GGA-PBEsol predicts that a thin (11$\bar{2}$0)-oriented layer of PdTe (roughly 10 angstroms thick) has an E$_{vac}$ − E$_F$ of 4.75 eV.
PBE+D3(BJ) gives a freestanding sheet of 1T-TiSe$_2$ (2-layer stack) an E$_{vac}$ − E$_F$ of 5.33 eV.
GGA-PBEsol gives a thin (110)-oriented layer of YAuPb (thickness ≈ 10 Å, Ir substituted for the outermost Au) an E$_{vac}$ − E$_F$ of 3.53 eV.
r²SCAN predicts that a (010)-oriented surface of TiNbAl$_6$ (C2/m, No. 12) (3.8 Å thick layer) has an E$_{vac}$ − E$_F$ of 4.26 eV.
GGA-PBEsol predicts that the (100) surface of ZrGe (Pnma) (7.0 Å film) has an E$_{vac}$ − E$_F$ of 2.84 eV.
r²SCAN predicts that a (110)-oriented surface of MoGeSi (I4mm, No. 107) (11.5 Å thick layer) has an E$_{vac}$ − E$_F$ of 4.14 eV.
GGA-PBEsol predicts that the (001) surface of Fe2Mn (I4/mmm) (5.3 Å film) (remark: doubtful) has an E$_{vac}$ − E$_F$ of 4.73 eV.
r²SCAN predicts that a (001)-oriented surface of CaBi$_2$ (Cmcm, No. 63) (4.5 Å thick layer) has an E$_{vac}$ − E$_F$ of 3.98 eV.